Calculated properties

Task: estimate the GGA-PBEsol result for delta′-NbN (P63/mmc).
Answer: density 8.362 g cm⁻³, mean nearest-neighbour distance 2.219 Å, a-axis length 2.905 Å, lattice constant c 5.811 Å and Nb-site bond length averaged over the 6 nearest neighbours 2.219 Å
Experiment gives it a = 2.968, c = 5.535 Å (δ', anti-NiAs type, nominal formula, NbNx). Experiment gives NbN (hexagonal) a density of 8.4 g/cm³.

Q: What does LDA give for BaCaTi$_{2}$O$_{6}$ (P4/mmm, #123)?
A: The density is 5.253 g cm⁻³, the mean nearest-neighbour distance is 2.080 Å, the a-axis length is 3.882 Å, the lattice constant c is 7.743 Å and the Ba-site bond length averaged over the 12 nearest neighbours is 2.794 Å.

Task: estimate the GGA-PBEsol result for alpha-Sn.
Answer: density 5.683 g cm⁻³, mean nearest-neighbour distance 2.824 Å, a-axis length 6.522 Å and Sn-site bond length averaged over the 4 nearest neighbours 2.824 Å
In the lab, it shows a density of 5.75 g/cm³ (gray tin) and a = 6.49 Å (α (grey, cubic)).

Q: What does GGA-PBE give for Al$_{6}$As (R$\bar{3}$m, #166)?
A: The density is 2.222 g cm⁻³, the mean nearest-neighbour distance is 2.501 Å, the a-axis length is 8.277 Å, the lattice constant c is 17.90 Å and the Al-site bond length averaged over the 6 nearest neighbours is 2.665 Å.

Task: estimate the GGA-PBEsol result for CsLiBi$_{2}$O$_{6}$ (R32, #155).
Answer: density 7.441 g cm⁻³, mean nearest-neighbour distance 2.215 Å, a-axis length 5.837 Å, lattice constant c 14.84 Å and Cs-site bond length averaged over the 3 nearest neighbours 2.794 Å

Q: What does GGA-PBEsol give for In3GaS4 (Cmmm)?
A: The density is 5.339 g cm⁻³, the mean nearest-neighbour distance is 2.735 Å, the a-axis length is 7.840 Å, the cell parameter along the b axis is 11.08 Å, the lattice constant c is 3.884 Å and the S-site bond length averaged over the 6 nearest neighbours is 2.763 Å.

Q: What does GGA-PBEsol give for TaVO$_{5}$ (Pm, #6)?
A: The density is 6.005 g cm⁻³, the mean nearest-neighbour distance is 1.813 Å, the a-axis length is 3.786 Å, the cell parameter along the b axis is 3.628 Å, the lattice constant c is 6.425 Å and the conventional unit-cell parameter β is 102.3 deg.

Q: What does GGA-PBEsol give for Zn2SeTe (P-4m2)?
A: The density is 5.599 g cm⁻³, the mean nearest-neighbour distance is 2.504 Å, the a-axis length is 4.142 Å, the lattice constant c is 5.830 Å and the Zn-site bond length averaged over the 4 nearest neighbours is 2.534 Å.

Task: estimate the GGA-PBEsol result for Hf$_{4}$CN$_{3}$ (Cmmm, #65).
Answer: density 13.75 g cm⁻³, mean nearest-neighbour distance 2.255 Å, a-axis length 6.402 Å, cell parameter along the b axis 9.048 Å, lattice constant c 3.203 Å and Hf-site bond length averaged over the 6 nearest neighbours 2.264 Å

Q: What does GGA-PBEsol give for Ca3SnNb2O9 (P-3m1)?
A: The density is 4.406 g cm⁻³, the mean nearest-neighbour distance is 2.071 Å, the a-axis length is 5.591 Å, the lattice constant c is 7.920 Å and the average distance from the Ca site to the atoms in its nearest-neighbour shell is 2.714 Å.

Q: What does GGA-PBEsol give for PbSn$_{4}$S$_{5}$ (I4/mmm, #139)?
A: The density is 5.817 g cm⁻³, the mean nearest-neighbour distance is 2.841 Å, the a-axis length is 4.081 Å, the lattice constant c is 28.87 Å and the S-site bond length averaged over the 6 nearest neighbours is 2.886 Å.
When PbSn4S5 (montesite) is measured, the density is 5.66 g/cm³ (natural, massive; species status uncertain).

Q: What does GGA-PBEsol give for PrLuAgZn (P4mm, #99)?
A: The density is 9.155 g cm⁻³, the mean nearest-neighbour distance is 3.000 Å, the a-axis length is 3.470 Å, the lattice constant c is 7.369 Å and the Lu-site bond length averaged over the 8 nearest neighbours is 2.955 Å.

Task: estimate the GGA-PBEsol result for V$_{3}$Nb$_{3}$Si$_{2}$ (R32, #155).
Answer: density 6.989 g cm⁻³, mean nearest-neighbour distance 2.503 Å, a-axis length 6.891 Å, lattice constant c 8.453 Å and V-site bond length averaged over the 14 nearest neighbours 2.830 Å

Q: What does GGA-PBEsol give for SnP (F-43m)?
A: The density is 4.340 g cm⁻³, the mean nearest-neighbour distance is 2.650 Å, the a-axis length is 6.119 Å and the shortest interatomic distance involving Sn is 2.650 Å.
Experiment gives SnP (GeP type, tetragonal, I4mm) a density of 5.68 g/cm³ (high-pressure phase quenched to ambient, powder X-ray diffraction).

Q: What does GGA-PBEsol give for HfMoN$_{2}$ (P4/mmm, #123)?
A: The density is 11.80 g cm⁻³, the mean nearest-neighbour distance is 2.144 Å, the a-axis length is 3.116 Å, the lattice constant c is 13.15 Å and the Mo-site bond length averaged over the 6 nearest neighbours is 2.187 Å.

Q: What does LDA give for Sc$_{2}$O$_{2}$Se (I$\bar{4}$m2, #119)?
A: The density is 4.331 g cm⁻³, the mean nearest-neighbour distance is 2.122 Å, the a-axis length is 3.710 Å, the lattice constant c is 11.19 Å and the O-site bond length averaged over the 3 nearest neighbours is 2.012 Å.